Computed values

Calculations on electrons in InSbS in Cm with HSE06 with spin–orbit coupling yield a max. power factor/τ (Seebeck magnitude ≥ 100 μV/K, T = 300 K) of 4.0 ×10¹⁰ W/(m K² s), a max. power factor/τ (Seebeck magnitude ≥ 100 μV/K, T = 600 K) of 21 ×10¹⁰ W/(m K² s) and a max. power factor/τ (Seebeck magnitude ≥ 100 μV/K, T = 900 K) of 52 ×10¹⁰ W/(m K² s).
With r2SCAN, we obtain for monoclinic sodium stannate in C2/c (at 600 K) a median mean free path (MFP) of heat-conducting phonons of 12 nm, a median group velocity of heat-carrying phonons of 3.4 km s⁻¹ and a median relaxation time τ of the heat carriers of 3.3 ps.